Au in Fm-3m, cubic, tensile loading in the [111] direction, uniaxial stress state by r²SCAN (remark: past the first instability in r2SCAN) → spacing of the Au-Au neighbours stretched most by the load at 7.5% strain in tension 3.042 Å, spacing of the Au-Au neighbours stretched most by the load at 10% strain in tension 3.087 Å, spacing of the Au-Au neighbours stretched most by the load at 12.5% strain in tension 3.133 Å, spacing of the Au-Au neighbours stretched most by the load at 15% strain in tension 3.181 Å, spacing of the Au-Au neighbours stretched most by the load at 16.7% strain in tension 3.214 Å, spacing of the Au-Au neighbours stretched most by the load at 17.5% strain in tension 3.229 Å